DFT results

[HSE06, of the electrons alone, at long wavelengths] thortveitite-type cadmium pyrovanadate: double refraction = 0.028, optical index n = 1.969
[r2SCAN] Sr2Pt7In12 in P-6, no. 174: atomic volume = 21.7 A^3/atom